First-principles data

[LDA] Ba₂PdF₆ [I4/mmm, #139] (remark: doubtful: a missing or small moment may come from starting with too little spin, or none): electronic density of states near the Fermi level (within about 0.2 eV) = 0.158 states/eV per atom
[LDA] CsCl-type cesium bromide, -1.6% (110) biaxial strain: directionally averaged hole effective mass (harmonic mean) = 0.861 m_e, elastic strain energy = 2.554 meV atom⁻¹, average in-plane normal stress (+ tensile, − compressive) = -0.756 GPa